Computed values

[MACE-MPA-0 (machine-learned potential)] Al2 C4 Mo3 Ti3 in P3m1: G_VRH = 120.4 GPa, Hill-averaged Young's modulus = 301.3 GPa, elastic stiffness constant C11 = 385.2 GPa, elastic stiffness constant C12 = 128.0 GPa, elastic stiffness constant C13 = 126.9 GPa, elastic stiffness constant C33 = 295.6 GPa
[PET-OMat-S (machine-learned potential)] Co3 Rh1 in R-3m: G_VRH = 104.0 GPa, Hill-averaged Young's modulus = 263.2 GPa, elastic stiffness constant C11 = 361.1 GPa, elastic stiffness constant C12 = 118.2 GPa, elastic stiffness constant C13 = 87.85 GPa, elastic stiffness constant C33 = 369.8 GPa
[SevenNet-0 (machine-learned potential)] MgMnS2 in R3m (remark: not the ground state): G_VRH = 19.13 GPa, Hill-averaged Young's modulus = 51.26 GPa, elastic stiffness constant C11 = 81.34 GPa, elastic stiffness constant C12 = 40.91 GPa, elastic stiffness constant C13 = 35.62 GPa, elastic stiffness constant C33 = 92.46 GPa
[PET-OMat-S (machine-learned potential)] As3 Cr4 Na4 P1 in Pmm2: G_VRH = 28.11 GPa, Hill-averaged Young's modulus = 69.01 GPa